First-principles data

| Formula | Space group | System | Method | Remark | Result |
|---|---|---|---|---|---|
| beta-Ga₂O₃ | #12 | Zn-S pair (Zn(Ga)–S(O)), charge +3, on the Ga site with 6 O at 1.94 to 2.08 Å and the O site with 4 Ga at 1.87 to 2.07 Å, atom: S with 2 O at 1.59 Å, 1 Zn at 2.31 Å and 1 Ga at 2.45 Å, part of the defect | r2SCAN ΔSCF | such values missed their lab check, which had only other elements | core-level S 2p binding-energy shift (relative to S on O's site at charge 0) 5.69 eV; initial-state part of the S 2p shift (relative to S on O's site at charge 0) 5.42 eV; final-state (screening) part of the S 2p shift (relative to S on O's site at charge 0) 0.27 eV |
| InP (indium phosphide) | - | S-P pair (S(P)–P(In)), charge +1, atom: S with 3 In at 2.52 Å and 1 P at 3.16 Å, part of the defect | PBEsol ΔSCF on r2SCAN geometries | such values missed their lab check, which had only other elements; one k-point can split like atoms by about 0.3 eV | core-level S 2p binding-energy shift (relative to S on P's site at charge +1) -0.78 eV |
| m-HfO₂ | - | S-La pair (S(O)–La(Hf)), charge -1, on the O site with 3 Hf at 2.04 to 2.14 Å, atom: S with 4 Hf at 2.40 to 3.21 Å, 9 O at 2.64 to 3.08 Å and 1 La at 2.76 Å, part of the defect | HSE06 ΔSCF on r2SCAN geometries | such values missed their lab check, which had only other elements | core-level S 2p binding-energy shift (relative to S on O's site at charge 0) -0.32 eV |
| 2H-MoS₂ | #194 | P-Nb pair (P(S)–Nb(Mo)), 2H polytype, at the measured lattice, charge 0, atom: S with 2 Mo at 2.40 Å and 1 Nb at 2.45 Å, 2.5 Å from the defect | HSE06 ΔSCF on r2SCAN geometries | such values missed their lab check, which had only other elements | core-level S 2p binding-energy shift (relative to the perfect crystal) -0.51 eV |